Computed values

compound	space group	case	theory	calculated minimum vertical band gap [eV]
GaAlP2	-	(11-20) thin film, approx. thickness: 8 Å, orientation: {110} (parent cubic basis)	vdW-DF	1.812
HfZrO3Te	Pmm2	sheet, 1 layer	LDA	1.419
H2CdO2	P-3m1, no. 164	atomically thin sheet, 3-layer stack	PBEsol	1.800
B3PAsSb	P3m1	(11-20) surface, 6.8 Å film	revPBE+D3(BJ)	0.573